Q: What does DFT-PBE give for BeHg$_{3}$Te$_{4}$ [P$\bar{4}$3m]?
A: The ΔH$_{mix}$ relative to HgTe (F$\bar{4}$3m) and BeTe (F$\bar{4}$3m) is 37.19 meV atom⁻¹.